DFT results

When Br-doped wurtzite CdSe (P6₃mc) with 6.25% of the Se sites replaced by Br (1.1×10²¹ cm⁻³) (periodic array of neutral dopants, at the undoped r2SCAN+rVV10 lattice, no spin-orbit coupling) is calculated with LAK on r²SCAN geometries (remark: the same calculation in HSE06 missed its lab check), the calculated energy gap change due to doping, between the band edges of host character is -0.065 eV.

We ran TASK on r²SCAN+rVV10 geometries on 2H-MoSe2 (P63/mmc) with S on 2.08% of the Se sites (6.7×10²⁰ cm⁻³) (bulk layered crystal, periodic array of neutral dopants, at the undoped r2SCAN+rVV10 lattice, no spin-orbit coupling) (remark: the same calculation in HSE06 missed its lab check) and found that its calculated energy gap change due to doping, between the band edges of host character is 0.001 eV.

We ran TASK on r²SCAN geometries on InGaZnO4 (R3m) with Ge on 11.1% of the Zn sites (1.4×10²¹ cm⁻³) (crystal with Ga and Zn in separate layers, periodic array of neutral dopants, at the undoped r2SCAN lattice, site symmetry m, no spin-orbit coupling) (remark: the same calculation in HSE06 missed its lab check) and found that its calculated energy gap change due to doping, between the band edges of host character is -0.090 eV.

When 4H-SiC (P63mc) with In on 0.781% of the C sites (3.8×10²⁰ cm⁻³) (periodic array of neutral dopants, site beside 4 Si (hexagonal), at the undoped r2SCAN lattice, site symmetry 3m, no spin-orbit coupling) is calculated with TASK on r²SCAN geometries (remark: not checked against measurements; another form is close in energy, and other methods may prefer it), the calculated energy gap change due to doping, between the band edges of host character is 0.040 eV.

We ran TASK on r²SCAN geometries on GaSb:Si (F-43m, N_Si = 2.7×10²⁰ cm⁻³, 1.56% of Ga sites) (periodic array of neutral dopants, at the undoped r2SCAN+rVV10 lattice, no spin-orbit coupling) (remark: the same calculation in HSE06 missed its lab check) and found that its calculated energy gap change due to doping, between the band edges of host character is -0.070 eV.

We ran LAK on r²SCAN geometries on GaP:Be (F-43m, N_Be = 7.7×10²⁰ cm⁻³, 3.12% of Ga sites) (periodic array of neutral dopants, at the undoped r2SCAN lattice, no spin-orbit coupling) (remark: the same calculation in HSE06 missed its lab check) and found that its calculated energy gap change due to doping, between the band edges of host character is -0.001 eV.

When ZnO (space group P6_3mc) doped with 5.9×10²⁰ cm⁻³ of Mn replacing 1.39% of the Zn atoms (periodic array of neutral dopants, at the undoped r2SCAN lattice, no spin-orbit coupling) is calculated with DFT-r2SCAN (remark: not checked against measurements; other states lie between the host-like edges), the calculated energy gap change due to doping, between the band edges of host character is 0.047 eV.

When WS2 (2H polytype, P63/mmc) containing 3.7×10²⁰ Sb atoms per cm³ on 1% of its S lattice sites (bulk layered crystal, periodic array of neutral dopants, at the undoped r2SCAN+rVV10 lattice, no spin-orbit coupling) is calculated with LAK on r²SCAN+rVV10 geometries (remark: the same calculation in HSE06 missed its lab check), the calculated energy gap change due to doping, between the band edges of host character is -0.044 eV.

We ran DFT-r2SCAN on GaSb (F-43m) with Cd on 6.25% of the Ga sites (1.1×10²¹ cm⁻³) (periodic array of neutral dopants, at the undoped r2SCAN+rVV10 lattice, no spin-orbit coupling) (remark: the same calculation in HSE06 missed its lab check) and found that its calculated energy gap change due to doping, between the band edges of host character is -0.022 eV.

When 2H-MoTe2 (P63/mmc) with O on 2.08% of the Te sites (5.4×10²⁰ cm⁻³) (bulk layered crystal, periodic array of neutral dopants, at the undoped r2SCAN+rVV10 lattice, no spin-orbit coupling) is calculated with r²SCAN on r²SCAN+rVV10 geometries (remark: the same calculation in HSE06 missed its lab check), the calculated energy gap change due to doping, between the band edges of host character is -0.051 eV.

We ran LAK on r²SCAN geometries on GaSb (F-43m) with Te on 6.25% of the Sb sites (1.1×10²¹ cm⁻³) (periodic array of neutral dopants, at the undoped r2SCAN+rVV10 lattice, no spin-orbit coupling) (remark: the same calculation in HSE06 missed its lab check) and found that its calculated energy gap change due to doping, between the band edges of host character is -0.037 eV.

When GaSb:Be (F-43m, N_Be = 5.5×10²⁰ cm⁻³, 3.12% of Ga sites) (periodic array of neutral dopants, at the undoped r2SCAN+rVV10 lattice, no spin-orbit coupling) is calculated with TASK on r²SCAN geometries (remark: the same calculation in HSE06 missed its lab check), the calculated energy gap change due to doping, between the band edges of host character is 0.044 eV.